{"compound": "amorphous HfO2 with 6.7 OH per nm²", "system": "tetraisopropoxohafnium adsorbed on a full inhibitor layer of aniline (bound by aniline + OH* → C6H6N* + H2O; 4.2 per nm²), 1.19 nm² cell, gas at 10 Pa", "method": "transition-state theory on ωB97M-V//r2SCAN+rVV10", "remark": "not checked against measurements; crowded by its periodic images; one patch of a glass that a learned potential made; with estimated vibrations", "log10 θ_mol,eq (fractional, non-reactive) at 250 °C": -5.1}
{"compound": "Ru(0001) (clean surface)", "system": "bis(cyclopentadienyl)cobalt adsorbed on a full inhibitor layer of butanethiol (bound by BuSH → C4H9S* + ½ H2; 5.7 per nm²), 1.57 nm² periodic slab model", "method": "optB88-vdW//r2SCAN+rVV10", "remark": "not checked against measurements", "molecular adsorption energy (negative if bound) [eV]": -0.75}
{"compound": "amorphous SiO2 with 4.1×10¹⁴ OH/cm²", "system": "reaction Ru(tmm)(CO)3 → Ru(tmm)(CO)2* + CO (Ru(tmm)(CO)3 = tricarbonyl(trimethylenemethane)ruthenium) at a full inhibitor layer of phenylphosphonic acid (bound by PhPO3H2 + OH* → PC6H6O3* + H2O; 3.4 per nm²), less one molecule per cell,, 1.45 nm² periodic slab model", "method": "r2SCAN+rVV10", "remark": "not checked against measurements; one patch of a glass that a learned potential made; the slab has a lower form", "reaction energy with the products still adsorbed, referenced to the separated reactants [eV]": 1.90}
{"compound": "clean TiN(100)", "system": "reaction [C4H9S]* + CCTBA → [C4H9S]Co2(CO)5(C6H10)* + CO (CCTBA = dicobalt hexacarbonyl tert-butylacetylene) at a full inhibitor layer of butanethiol (bound by BuSH → C4H9S* + ½ H2; 5.6 per nm²), less one molecule per cell,, supercell area 1.78 nm², p_gas = 10 Pa", "method": "transition-state theory on r2SCAN+rVV10", "remark": "not checked against measurements; a structure isn't fully relaxed; from a constrained structure, not a true saddle; its electronic state is in doubt; the reference layer relaxed to a lower form; with estimated vibrations", "k_B T² d ln k/dT for the reaction from the adsorbed state at 250 °C [eV]": 4.58, "log10 of the prefactor of the reaction from the adsorbed state in s⁻¹ at 250 °C": 12.9, "log10 of the rate constant from the adsorbed state in s⁻¹ at 250 °C": -31.2}
{"compound": "bare W(110)", "system": "full inhibitor layer of benzenethiol (bound by PhSH → C6H5S* + ½ H2), 1.48 nm² cell, 2.0 molecules per nm²", "method": "r2SCAN+rVV10", "remark": "this method missed its lab check on layers' densities and losses", "mean ΔE_rxn per molecule [eV]": -4.80}
{"compound": "bare Cu(100)", "system": "reaction Ru(EtCp)2 → C14H17Ru* + H* (by C-H scission; Ru(EtCp)2 = bis(ethylcyclopentadienyl)ruthenium) at a full inhibitor layer of aniline (bound by aniline → C6H6N* + ½ H2; 3.9 per nm²), less one molecule per cell,, 1.01 nm² cell, gas at 10 Pa", "method": "transition-state theory on optB88-vdW//r2SCAN+rVV10", "remark": "not checked against measurements; the inhibitors move aside, over an unknown barrier; with estimated vibrations", "lg(k_rev/s⁻¹), T = 250 °C": 6.6, "log10 γ (γ = reaction probability per collision) at 250 °C": -6.9}
{"compound": "a-Si3N4 surface bearing 4.3 NH2 groups and 4.3 NH groups per nm²", "system": "reaction N-H* + Hf(NMe2)4 → N-Hf(NMe2)3* + HNMe2 (Hf(NMe2)4 = tetrakis(dimethylamido)hafnium) at a full inhibitor layer of 1,2-ethanedithiol (bound by ethanedithiol + NH2* → C2H5S2* + NH3; 3.4 per nm²), less one molecule per cell,, supercell area 1.16 nm², p_gas = 10 Pa", "method": "transition-state theory on HSE06-D3(BJ)//r2SCAN+rVV10", "remark": "not checked against measurements; its edge-sharing tetrahedra may be unusually reactive; one patch of a glass that a learned potential made; the reference layer relaxed to a lower form; the slab has a lower form; with estimated vibrations", "log10 of the rate constant from the adsorbed state in s⁻¹ at 250 °C": -10.3}
{"compound": "bare Mo(110)", "system": "reaction [C6H12BO2]* + MoCl5 → Cl* + [C6H12BO2]MoCl4* at a full inhibitor layer of pinacolborane (bound by HBpin → BC6H12O2* + ½ H2; 2.6 per nm²), 1.54 nm² cell", "method": "optB88-vdW//r2SCAN+rVV10", "remark": "not checked against measurements", "reaction energy with the products still adsorbed, referenced to the separated reactants [eV]": -2.57}
{"compound": "clean TiN(100) slab versus an a-Si3N4 slab with mixed termination (4.3 NH2 + 4.3 NH per nm²)", "system": "initial uptake of bis(1-dimethylamino-2-propoxo)copper with no inhibitor, p_precursor = 10 Pa", "method": "transition-state theory on optB88-vdW//r2SCAN+rVV10 (no better than guessing on published processes)", "remark": "r2SCAN+rVV10 missed its lab check on sticking probabilities; first steps on ideal surfaces, not a film's selectivity; one patch of a glass that a learned potential made; the slab has a lower form; this approach missed its lab check on selectivity; uptake on TiN(100) may be too high", "base-10 logarithm of the TiN(100)-to-Si3N4 uptake rate ratio at 250 °C": 1.5, "base-10 logarithm of the TiN(100)-to-Si3N4 uptake rate ratio at 350 °C": 1.5}
{"compound": "amorphous WO3 with 4.1 OH per nm² (a model of tungsten's native oxide), carrying the product of O-H* + Ru(EtCp)(NC4H4) → O-Ru(EtCp)* + pyrrole", "system": "H2 adsorbed, 1.46 nm² periodic slab model", "method": "HSE06-D3(BJ)//r2SCAN+rVV10", "remark": "not checked against measurements; includes a rearrangement of the surface; one patch of a glass that a learned potential made; the reference surface relaxed to a lower form", "molecular adsorption energy (negative if bound) [eV]": -0.61}